the Boltzmann equation for a metal (r2SCAN, scaled by Ziman's formula, with PBEsol's spin-orbit correction) predicts that Hf3TlN (Cmcm, #63) (spin-orbit: if heavy) has a phonon-limited resistivity at 77 K from the Ziman formula (r2SCAN, including any spin-orbit correction) of 6.76 micro-ohm cm.